Simulation summary

Ge2STe (space group P21/m), (010) surface, 10.0 Å film by HISS (remark: doubtful: it includes the strain energy of another functional's geometry) -> specific surface energy 0.23 J/m2
Pt2Cu3Al2 (space group #160), (11-20) slab, 5.5 Å film by PET-OMAD-S (machine-learned potential) -> specific surface energy 1.69 J/m2